First-principles data

When TiTaMnRu (space group F-43m, No. 216) is calculated with r²SCAN, the states at the Fermi level is 0.25 per eV per atom.